DFT results

1. tetragonal CdCsBrCl<sub>2</sub> (space group P4/mmm): PBEsol (remark: doubtful: the cell and its end members may not have kept one structure) energy of mixing from CsCdCl3 and CsCdBr3 in the Pm-3m structure 5.660 meV/atom